DFT results

PBEsol run on VWO4 (space group #26) finished: volume = 11.3 Å³ per atom
PBEsol run on Cs2BaPb2Te4 (space group #12) finished: volume = 42.3 Å³ per atom
PBEsol run on Ga2S3 (space group #8), under uniaxial strain of +0.8% in the [001] direction (remark: doubtful) finished: hole mass (harmonic mean over directions) = 1.044 m_e
PBEsol run on ordered Cd0.75Hg0.25Te (space group #7) finished: energy relative to the I-42m order = -0.416 meV/atom
PBEsol run on ordered BaMg0.75Zn0.25 (space group #123) finished: volume = 37.1 Å³ per atom
r2SCAN+D3(BJ) run on 3R-NbS2 (space group #160), under uniaxial strain of +2% in the [11-20] direction finished: lattice constant a = 3.327 Å, lattice constant c = 18.11 Å, density = 4.446 g/cm³, mean distance to the nearest neighbour = 2.466 Å, shortest distance from S to its first shell of neighbours = 2.465 Å, longest distance from S to its first shell of neighbours = 2.483 Å [lab value: unstrained NbS2 (rhombohedral, R3m): a = 3.33, c = 17.891 Å, density 4.4 g/cm³ (298 K)]
PET-MAD-S 1.6 (machine-learned potential) run on AuCd-type MoPt, +1% strain along [100], no Poisson relaxation finished: energy relative to the unstrained cell = 2.410 meV/atom, uniaxial stress, positive in tension = 5.061 GPa
HSE06 run on MnPtSe3S (space group #6), UUD spin structure finished: calculated band gap = 0.00 eV
PBEsol run on TaAsS (space group Immm) finished: volume = 17.0 Å³ per atom
r2SCAN+D3(BJ) run on GeH2Br2 (space group #15) (remark: doubtful) finished: hole mass (harmonic mean over directions) = 2.335 m_e
PBEsol+SOC run on PuRu2Si2 (space group #69), ε_biax = +2.4% in the (001) plane (remark: not the ground state) finished: net moment = 0.00 μB per atom
HSE06 run on ordered Rb0.5Na0.5Mg0.5Cd0.5Bi (space group #25) finished: calculated smallest direct gap = 0.189 eV